Compound; Space group; Functional; Colour CIELAB (L*); Colour CIELAB (a*); Colour CIELAB (b*); Colour CIELAB (C*)
FeNi9Ge2; P4/mmm; r2SCAN; 86; 0.00; 5; 5